DFT results

- Ge (germanium), Y<sub>Ge</sub>, μ<sub>tot</sub>(q = +1) = 0 μB, μ<sub>tot</sub>(q = 0) = 1 μB: DD-r²SCAN (remark: it has rearranged away from the named sites; one charge is never the lowest (negative U)) configuration-coordinate difference ΔQ between the q = +1 and q = 0 equilibrium geometries 1.13 amu^½ Å, max. atomic displacement, +1/0 0.06 Å
- pristine Ru(0001), reaction [C5H5N]* + Ru(tmm)(CO)3 → [C5H5N]Ru(tmm)(CO)2* + CO (Ru(tmm)(CO)3 = tricarbonyl(trimethylenemethane)ruthenium) at a full inhibitor layer of pyridine (bound by pyridine → pyridine*; 2.5 per nm²), surface cell area 1.57 nm²: r²SCAN+rVV10 (remark: an unconfirmed saddle) transition-state Ru–N distance (reacting atoms) 2.91 Å, transition-state Ru–C distance (reacting atoms) 2.72 Å
- polar orthorhombic (Pca21) HfO2 with Ba on 3.12% of the cation sites and compensating vacancies on 1.56% of the O sites, (001) film at -1% biaxial strain, one quasi-random Hf31BaO63 cell, lowest unconstrained path found for polarization reversal in 32 formula units: HSE06 on r²SCAN+rVV10 geometries theoretical E<sub>g</sub> (at the transition state) 5.61 eV
- wurtzite GaN in P63mc, Ga on N's site, charge 0, spin 1, about C3v symmetry, nucleus: N with 4 Ga at 1.92 to 1.97 Å, 3.39 Å from the atom with the most spin, mean of 3 alike: r²SCAN on HSE06 geometries Voronoi spin population of the atom 0.034 electrons